free-standing (101) slab of polar orthorhombic (Pca21) Hf₀.₅Zr₀.₅O₂ with 8 cation layers, P along c, Hf and Zr ordered on alternate planes, adsorption of 1 × (F⁻ on the positive side, H⁺ on the negative side) per 37 Å² / r2SCAN on r2SCAN+rVV10 geometries (remark: not checked against measurements; the bare film is only metastable) / E_ads per charge pair put on the faces of the bare film by taking up HF (negative if favourable) -3.691 eV
vacuum-separated ZrO₂ (001) slab containing 6 cation planes and constructed from the tetragonal structure (space group P42/nmc), orientation given for a 3.6 × 3.6 × 5.2 Å bulk cell, each surface carrying 2 adsorbed HF per 26 Å² / LDA on r2SCAN+rVV10 geometries (remark: not checked against measurements; the bare film is only metastable; it may have no barrier to the lower form; only metastable) / integral adsorption energy per HF, starting from the uncovered film (negative for exothermic uptake) -2.019 eV
vacuum-separated HfO₂ (101) slab containing 5 cation planes and constructed from the tetragonal structure (space group P42/nmc), (a, b, c) = (3.6, 3.6, 5.2) Å for indexing, 2:1 F-for-O exchange on both faces, 4 O replaced per face per 45 Å² cell / r2SCAN+rVV10 (remark: not checked against measurements; the bare film is only metastable; it may have no barrier to the lower form; only metastable) / reaction energy relative to the bare film per O replaced by 2 F, consuming HF and releasing H₂O (negative if favorable) -1.782 eV / ionisation potential shift relative to the clean slab (measured from the bulk valence band maximum, averaged over the two faces) 0.60 eV